Computed values

## first transition state in the aqueous oxidation of the Si-Ge bond of Si(GeH3)3-GeH3 (a cluster model of SiGe) by H2O2 with F⁻, 3 further explicit waters, etchant at 1 mol/L, its parts already together, multistep oxidation; at this point: Si-O forms and 2 H transfers
ωB97M-V/SMD//B3LYP-D4 results
Wiberg index of the scissile Si–Ge bond to the leaving group: 0.97
intrinsic atomic orbital partial charge on the central silicon atom: 0.18 e
q_IAO(leaving Ge): 0.24 e
WBI(Si–O, forming): 0.17

## first TS of aqueous ClO⁻-mediated Si-Ge bond oxidation in the SiGe model cluster SiH(GeH3)2-GeH3, 3 further explicit waters, etchant at 1 mol/L, multistep oxidation; at this point: Si-O forms
ωB97M-V/SMD//B3LYP-D4 results
Wiberg index of the scissile Si–Ge bond to the leaving group: 0.98
intrinsic atomic orbital partial charge on the central silicon atom: 0.31 e
q_IAO(leaving Ge): 0.22 e
WBI(Si–O, forming): 0.19